Q: What does r²SCAN0 give for wurtzite AlP in P63mc (at 1.5 GPa)?
A: The calculated smallest direct gap is 4.297 eV.
As measured, AlP (F-43m) at ambient pressure has a smallest direct gap of 3.55 eV (300 K).

Q: What does v2-sregTM give for LiZn2GaO4 in #121?
A: The calculated smallest direct gap is 1.884 eV.